Calculated properties

formula	space group	functional	work function φ [eV]
BaCuGa (211)	Pnma, #62	r2SCAN	2.33